Calculated properties

## NaCr(CO$_{3}$)(SO$_{4}$) (No. 4)
r2SCAN+U results
energy above the hull (EAH): 66 meV/atom
ρ$_{calc}$: 2.76 g/cc

## KNdTe$_{2}$ (No. 166)
r2SCAN+rVV10 results
elastic constant C$_{11}$: 60.6 GPa
elastic constant C$_{12}$: 16.0 GPa
elastic constant C$_{13}$: 19.2 GPa
elastic constant C$_{33}$: 44.2 GPa
elastic constant C$_{44}$: 22.0 GPa
elastic constant C$_{14}$: 9.3 GPa

## ordered Mg$_{0.2}$Hg$_{0.8}$Te (No. 119)
r2SCAN+rVV10 results
m*$_{DOS}$ (electrons): 0.020 mₑ
effective density of states for electrons at room temperature: 7.2e+16 cm⁻³
splitting between the lowest and second-lowest conduction bands: 1.72 eV
hole effective mass m$_{h}$*: 0.55 mₑ
effective hole mass for density of states calculations: 1.1 mₑ
N$_{v}$ at room temperature: 2.9e+19 cm⁻³

## Rb$_{3}$TlS$_{3}$ (No. 12)
r2SCAN+rVV10 results
rubidium 4p occupation number per atom: 6.0
occupied Rb 4p band center relative to the valence band maximum: -10.15 eV
thallium 6s occupation number per atom: 1.2
occupied Tl 6s band center relative to the valence band maximum: -5.90 eV
thallium 6p occupation number per atom: 1.6
sulfur 3p occupation number per atom: 5.0

## LaZn$_{3}$Sb$_{3}$ (No. 194)
r2SCAN+rVV10 results
zz component of the La electric-field-gradient tensor in its principal axis system: 4.12 ×10²¹ V/m²
EFG asymmetry parameter η at the La site: 0.00
magnitude of e²qQ/h at the La site: 20.5 MHz
highest NQR transition frequency for La: 4.39 MHz

## Sc$_{6}$AgTe$_{2}$ (No. 62)
DFT (r2SCAN) results
mean Sc Bader volume: 16.9 Å3
mean Ag Bader volume: 36.6 Å3
mean Te Bader volume: 37.0 Å3

## TbRhZn (Pnma)
DFT (r2SCAN) results
terbium 5d density of states at the Fermi energy per eV per terbium atom: 0.55
rhodium 4d density of states at the Fermi energy per eV per rhodium atom: 0.28
zinc 3d density of states at the Fermi energy per eV per zinc atom: 0.008

## Ba2Pd5P (I4mm)
DFT (r2SCAN) results
D(E$_{F}$): 0.23 per eV per atom

## Ba$_{2}$YZrO$_{6}$ (No. 12)
DFT (r2SCAN) results
net spin moment: 0.10 μB/atom

## Sn(SeO3)2 (P21/c)
DFT (r2SCAN) results
zz component of the Sn electric-field-gradient tensor in its principal axis system: -3.18 ×10²¹ V/m²
EFG asymmetry parameter η at the Sn site: 0.59
zz component of the Se electric-field-gradient tensor in its principal axis system: -35.8 ×10²¹ V/m²
EFG asymmetry parameter η at the Se site: 0.10

## Na$_{2}$MnCl$_{6}$ (No. 148)
r2SCAN+U+rVV10 results
m*$_{DOS}$ (electrons): 2.5 mₑ
effective density of states for electrons at room temperature: 1e+20 cm⁻³
energy offset of the next same-spin conduction band: 0.27 eV
energy separation to the opposite-spin conduction band minimum: 1.88 eV
hole effective mass m$_{h}$*: 1.7 mₑ
effective hole mass for density of states calculations: 1.1 mₑ

## La$_{2}$Ni$_{3}$Si$_{2}$ (No. 14)
DFT (r2SCAN) results
elastic constant C$_{44}$: 30.0 GPa
elastic constant C$_{55}$: 25.1 GPa
elastic constant C$_{66}$: 30.5 GPa
elastic constant C$_{15}$: -8.5 GPa
elastic constant C$_{25}$: 6.6 GPa
elastic constant C$_{35}$: 2.2 GPa

## LiEuB$_{3}$S$_{6}$ (No. 9), 151Eu nuclear gamma resonance (NGR) spectrum
DFT (r2SCAN) results
Eu isomer shift δ (vs. EuF$_{3}$): -13.1 mm/s
Eu quadrupole coupling constant: -7.09 mm/s
zz component of the Eu electric-field-gradient tensor in its principal axis system: -5.64 ×10²¹ V/m²
EFG asymmetry parameter η at the Eu site: 0.87

## KIn$_{2}$GaBr$_{4}$ (No. 10)
r2SCAN+rVV10 shifted to the HSE06 gap results
static refractive index n(0): 2.22
high-frequency relative permittivity: 4.91
refractive index n (λ = 589 nm): 2.45
double refraction at long wavelengths: 0.018
birefringence value (Δn) at λ = 589 nm: 0.057
energy at which direct absorption first reaches 1 per micrometre: 2.21 eV

## RbK2TlBr4 (P2/m)
r2SCAN+rVV10 results
splitting of the top two valence bands: 0.69 eV

## La$_{4}$TiN$_{5}$ (No. 79)
DFT (r2SCAN) results
real dielectric function ε$_{1}$(633 nm): 6.8
imaginary part of the dielectric constant at a wavelength of 633 nm: 2.7